LDA run on Ti3AlC (Pm-3m) finished: density of states within about 0.2 eV of the Fermi level = 0.560 states/eV per atom
MACE-MPA-0 (machine-learned potential) run on orthorhombic perovskite BaTiO3, +1% uniaxial strain along [010] finished: energy relative to the unstrained cell = 0.649 meV/atom, uniaxial stress, positive in tension = 1.511 GPa
PET-OMat-S (machine-learned potential) run on Co4FePt3 (No. 139), +2% biaxial strain in the (001) plane finished: energy relative to the unstrained cell = 8.199 meV/atom, mean in-plane stress, positive in tension = 4.810 GPa
MACE-MPA-0 (machine-learned potential) run on Al2Ga2SiO8 (No. 12) finished: lowest optical phonon at the zone centre (negative if imaginary) = 110.8 cm⁻¹
LDA run on AgIn2 (No. 139), at 1 GPa finished: density of states within about 0.2 eV of the Fermi level = 0.384 states/eV per atom, mean Fermi velocity = 12.14 10⁵ m/s
HSE run on Ba3ZrTi2O9 (No. 38) finished: calculated smallest direct gap = 4.519 eV
GLLB-SC run on Li3Sb (No. 225), -1.2% biaxial strain in the (111) plane finished: mean electron mass = 0.36 m_e
r²SCAN+D3(BJ) run on ordered AlP0.5As0.5 (No. 115), P-4m2 order with 22% unlike pairs finished: calculated band gap = 1.7 eV